Calculated properties

DFT-r2SCAN gives Li2ZnGeO4 [Pc] a clamped-ion dielectric permittivity ε(∞) of 3.09, a wavenumber of the lowest optical phonon at the Γ point of 116 cm-1, a highest phonon frequency at Γ with the non-analytical term correction of 814 cm-1 and a mean infrared-active phonon frequency of 382 cm-1.
DFT-r2SCAN predicts that Mg2B [R-3m, rhombohedral] has a formation energy from the elements of -0.08 eV/atom.